Within HSE06, Ac2FeN3 (Immm, No. 71) is found to have a calculated largest spacing between adjacent energy levels near the Fermi level of 0.667 eV, a calculated E_gap (HOMO-LUMO) of 0.667 eV and a largest single-site spin moment (m_max) of 2.745 μ_B.
A neutral Ge vacancy defect (VGe) in GaGe2Sb (I-42d, No. 122) (32-atom cell, chemical potentials of the pure elements) was studied in r2SCAN, where its defect formation enthalpy ΔH_f equals 1.19 eV.
Within HSE06, the (101) face of zinc aluminum selenide (ZnAl2Se4) (I-42m, No. 121) (14.6 Å thick film) is found to have a calculated energy gap of 3.00 eV. Experiment gives bulk ZnAl2Se4 (phase not stated) a band gap of 3.68 eV (single crystal, 10 K, direct, A exciton series limit, E||c, excitonic reflection spectra).
Within r2SCAN, Fe3Ni2PdPt (P-1, No. 2) is found to have an average volume per atom of 12.6 Å^3/atom.
Ti4Si2CdSb5 (Amm2) (middle pair) was studied in LDA, where its density of states N(E) averaged over approximately E_F ± 0.4 eV equals 0.589 states/eV per atom.
Within LDA, the (11-20) surface of IrRh2Pt (R-3m) (12.2 Å film) (remark: doubtful: it includes the strain energy of another functional's geometry) is found to have a surface energy γ of 3.26 J m-2.
Within r²SCAN-L, a neutral In vacancy defect (Va_In) in InNbV4 (F-43m, No. 216) (24-site supercell) (remark: doubtful: the average over energy may be far from the value at the Fermi level itself, and can even change the other way) is found to have a density of states N(E) averaged over approximately E_F ± 0.4 eV of 1.324 states/eV per atom.
the S4SnTi(110) surface (Imma, No. 74) (7.5 Å thick film) was studied in PET-OMat-S (machine-learned potential), where its surface energy γ equals 0.27 J m-2.